Simulation summary

1. NiCr (space group P4/mmm, tetragonal): MS2 near-Fermi-level density of states (DOS, window half-width ≈ 0.2 eV) 1.152 states/eV per atom, average Fermi velocity 2.847 10⁵ m/s
2. RhPt (space group Pmmn, orthorhombic): HISS near-Fermi-level density of states (DOS, window half-width ≈ 0.2 eV) 1.025 states/eV per atom
3. AlBNSb (space group Pmm2, orthorhombic): HISS+SOC near-Fermi-level density of states (DOS, window half-width ≈ 0.2 eV) 0.183 states/eV per atom, average Fermi velocity 8.881 10⁵ m/s
4. AgAl7 (space group P4/mmm): LDA+SOC (remark: doubtful) near-Fermi-level density of states (DOS, window half-width ≈ 0.2 eV) 0.383 states/eV per atom
5. CdHfSc2C (space group P4/mmm, tetragonal): DFT (PBEsol) near-Fermi-level density of states (DOS, window half-width ≈ 0.2 eV) 0.717 states/eV per atom, G_H 86.67 GPa, aggregate Young's modulus Y (VRH) 208.7 GPa, c11 223.1 GPa, c12 54.00 GPa, c13 57.25 GPa
6. AuNb (space group Pmma, orthorhombic): r2SCAN+SOC near-Fermi-level density of states (DOS, window half-width ≈ 0.2 eV) 0.699 states/eV per atom
7. AlTa2C (space group R-3m, rhombohedral): DFT (PBEsol) near-Fermi-level density of states (DOS, window half-width ≈ 0.2 eV) 0.653 states/eV per atom, average Fermi velocity 4.074 10⁵ m/s, intraband plasma frequency ω_p (isotropic average) 5.147 eV, ab-plane unscreened plasma frequency 5.206 eV, Drude ħω_p (c-axis component) 5.027 eV, ρ_0λ averaged over transport directions 9.092 10⁻¹⁶ Ω m²
8. V2CGa MAX phase: DFT (r2SCAN) near-Fermi-level density of states (DOS, window half-width ≈ 0.2 eV) 0.564 states/eV per atom
9. AlAu2 (space group I4/mcm, tetragonal): WC (remark: doubtful) near-Fermi-level density of states (DOS, window half-width ≈ 0.2 eV) 0.212 states/eV per atom
10. Zn3GeAl (space group P63mc): SG4 (remark: doubtful: the k-mesh, or the interpolation on it, may be too coarse) near-Fermi-level density of states (DOS, window half-width ≈ 0.2 eV) 0.280 states/eV per atom
11. TaSrN2 (space group R-3m, rhombohedral), at the lattice parameters of CaTaN2: hybrid DFT (HSE06) near-Fermi-level density of states (DOS, window half-width ≈ 0.2 eV) 0.262 states/eV per atom, average Fermi velocity 7.101 10⁵ m/s
12. La3P2S (space group P-3m1, trigonal): vdW-DF3-opt1 near-Fermi-level density of states (DOS, window half-width ≈ 0.2 eV) 0.299 states/eV per atom
13. Cr3Ta4 (space group P6/mmm, hexagonal), uniaxial strain ε = +3.6% along [0001]: BEEF-vdW near-Fermi-level density of states (DOS, window half-width ≈ 0.2 eV) 0.865 states/eV per atom, E_strained − E_unstrained 18.90 meV/atom, uniaxial stress (tension positive) 10.53 GPa
14. ordered Ge0.5Sn0.5S1.5Te0.5 (space group P3m1, trigonal): TM near-Fermi-level density of states (DOS, window half-width ≈ 0.2 eV) 0.282 states/eV per atom
15. ordered Ba0.5Ca0.5 (space group Cmmm, orthorhombic): WC near-Fermi-level density of states (DOS, window half-width ≈ 0.2 eV) 1.072 states/eV per atom, average Fermi velocity 3.316 10⁵ m/s, intraband plasma frequency ω_p (isotropic average) 2.982 eV
16. A15 AuV3 (space group Pm-3n, cubic): OFR2 near-Fermi-level density of states (DOS, window half-width ≈ 0.2 eV) 1.692 states/eV per atom
17. TaMo6 (space group R-3m), +1% biaxial strain in the (0001) plane: hybrid DFT (HSE06) near-Fermi-level density of states (DOS, window half-width ≈ 0.2 eV) 0.342 states/eV per atom, E_strained − E_unstrained 4.329 meV/atom, average in-plane stress (tensile positive) 4.344 GPa
18. A15 V3Ge (space group Pm-3n), +1.2% uniaxial strain along [110]: r2SCAN+rVV10 near-Fermi-level density of states (DOS, window half-width ≈ 0.2 eV) 1.387 states/eV per atom, E_strained − E_unstrained 0.701 meV/atom, uniaxial stress (tension positive) 1.707 GPa
19. IrLa2Ca (space group R3m, rhombohedral), at 2 GPa: hybrid DFT (HSE06) near-Fermi-level density of states (DOS, window half-width ≈ 0.2 eV) 0.928 states/eV per atom, average Fermi velocity 3.461 10⁵ m/s
20. GaSi5 (space group P-3m1, trigonal): HSE12 near-Fermi-level density of states (DOS, window half-width ≈ 0.2 eV) 0.366 states/eV per atom
21. CrB-type YSi (space group Cmcm), -4.5% uniaxial strain along [010], other dimensions held: DFT (PBEsol) near-Fermi-level density of states (DOS, window half-width ≈ 0.2 eV) 0.516 states/eV per atom, average Fermi velocity 4.410 10⁵ m/s, E_strained − E_unstrained 32.37 meV/atom, uniaxial stress (tension positive) -11.54 GPa
22. Al3GaN3As (space group P3m1, trigonal): HSE12s near-Fermi-level density of states (DOS, window half-width ≈ 0.2 eV) 0.103 states/eV per atom
23. RuSc2Mg (space group P4/mmm, tetragonal): DFT (PBEsol) near-Fermi-level density of states (DOS, window half-width ≈ 0.2 eV) 0.535 states/eV per atom, average Fermi velocity 3.520 10⁵ m/s
24. PdMn7 (space group Fm-3m), -2% biaxial strain in the (001) plane: DFT (r2SCAN) near-Fermi-level density of states (DOS, window half-width ≈ 0.2 eV) 0.765 states/eV per atom, spin polarization around the Fermi energy -56.91 %, max. atomic spin moment m_s 3.854 μ_B